Calculated properties

A neutral silver antisite on the cadmium site in CdAg<sub>3</sub> (P6<sub>3</sub>/mmc) (24 atoms per supercell) was studied in DFT (r2SCAN) (remark: doubtful), where its density of states within about 0.4 eV of the Fermi level equals 0.316 states/eV per atom.
Within DFT (r2SCAN), potassium replacing lanthanum (site 1 of 2) in YLa (P3m1) (7.14% K doping) is found to have a lattice constant a of 3.707 Å, a lattice constant c of 12.02 Å, a mean distance from the doped site to its 12 nearest neighbours of 3.842 Å and a change in volume per atom of 1.653 %.